Simulation summary

Formula & Space group & System & Functional & Result \\
\hline
Si$_2$Ti & Fddd & Zr randomly substituted for Ti, 24.8 defects per 100 lattice sites, i.e. 74% of the Ti sublattice & PBEsol & typical distance from Ti to the nearest Ti 3.32 Å; typical distance from Ti to the nearest Zr 3.29 Å; typical distance from Ti to the nearest Si 2.59 Å; typical distance from Zr to the nearest Zr 3.29 Å; typical distance from Zr to the nearest Si 2.66 Å; typical distance from Si to the nearest Si 2.56 Å \\
Mo & Im$\bar{3}$m & Ti randomly substituted for Mo, defect-to-lattice-site ratio 25.0:100 & PBEsol & typical distance from Ti to the nearest Ti 2.76 Å; typical distance from Ti to the nearest Mo 2.68 Å; typical distance from Mo to the nearest Mo 2.67 Å \\